Computed values

compound & space group & system & functional & remark & result \\
\hline
dissociative ionization of gas-phase TaHF$_{2}$ by electron impact to give TaF$_{2}$⁺ + H + 2e⁻ & - & - & PBE0-D3(BJ)//ωB97X-D3(BJ) & not checked against measurements; a ground state's spin is unsure & thermodynamic energy threshold E$_{thr}$ at 0 K 11.16 eV \\
gaseous Ir(PMe3) & - & name: (trimethylphosphine)iridium & binary-encounter-Bethe (BEB) theory on Hartree-Fock orbitals with an ωB97M-V threshold & not checked against measurements; Hartree-Fock's electronic state may differ from DFT's & electron-impact TICS at 8 eV 0.308 Å²; electron-impact TICS at 10 eV 1.23 Å²; electron-impact TICS at 12 eV 2.55 Å²; electron-impact TICS at 15 eV 4.72 Å²; electron-impact TICS at 20 eV 8.91 Å²; electron-impact TICS at 30 eV 14.6 Å² \\
gas-phase dissociation ScCl2(OEt) → ScCl(OEt) + Cl & - & - & r2SCAN-D4//ωB97X-D3(BJ) & not checked against measurements & bond dissociation energy at 0 K 5.29 eV \\
atomic Cl adsorbed on Si-terminated C54-TiSi2(111) precovered with 8.8 Si per nm² & - & 1.36 nm² cell & rev-vdW-DF2 & this method missed its lab check on clean surfaces & chemisorption or physisorption energy (negative if bound) -3.26 eV; ΔE$_{ads}$ relative to the clean surface (positive = weaker adsorption) 0.03 eV \\
amorphous indium zinc oxide with an atomic In:Zn ratio of 1:1 & - & In atom (bonded to 5 O; 2.72 Å from the defect) at interstitial H (charge -1; as a hydroxyl; nearest metals Zn at 2.4 Å, Zn at 2.5 Å, In at 2.5 Å, In at 2.6 Å and In at 2.7 Å) & r2SCAN & such values missed their lab check, which had only other elements; a learned potential made the glass; it may ionize in a larger cell; metals trap two of the electrons, and in HSE06 such forms are almost never as stable as charge +1; includes a lasting rearrangement of the glass & ¹¹⁵In NQCC (C_Q) 243 MHz; asymmetry parameter η of the electric field gradient tensor 0.55 \\
zinc-blende SiGe & F-43m & Cr on Si's site, an ordered alloy, net spin 2 μB at charge 0 and 3 μB at charge -1 & HSE06 & may be a broken-symmetry spin state & acceptor ionization energy (0/-1) 0.64 eV; acceptor level (0/-1) below E$_{c}$ 0.46 eV \\
3-hexyne adsorbed on Ru(0001), with a full layer of H in fcc hollows & - & adsorbed without dissociation, 0.99/nm² & r2SCAN+rVV10 & at best metastable, as a reacted form is lower in r2SCAN+rVV10; a bond of the surface opens & sum of the net atomic Bader charges over the adsorbate -0.20 e; work function change upon adsorption -0.92 eV \\
N_O in a-InGaZnO$_{4}$ (cooling rate 3 K/ps) & - & avg. over sites & DD-PBE0 & a learned potential made the glass; not checked against measurements, and a related check on crystals missed; a single hole may be bound too weakly & donor ionization energy (+1/0) 1.35 eV; acceptor level (0/-1) below E$_{c}$ 1.35 eV; donor level (+1/0) above E$_{v}$ 2.18 eV; acceptor ionization energy (0/-1) 2.19 eV \\